Simulation summary

Formula; Space group; System; Functional; Remark; Result
PbTi₂SnO₆; P4/mmm, no. 123; pressurized to 6 GPa; LDA+U; -; volume 11.6 Å³/atom
HTaO₃; R3̄c, no. 167; -; PET-OMat-S (machine-learned potential); -; highest zone-centre vibration of the computed cell 1261 cm⁻¹
Li2AgAl3O6; C2/m; -2.4% biaxial strain in the (001) plane; PBE; doubtful; hole mass (harmonic mean over directions) 4.059 m_e
VNbO₄; Cmmm, no. 65; -; LDA (VWN); -; net magnetic moment 0.29 μB/atom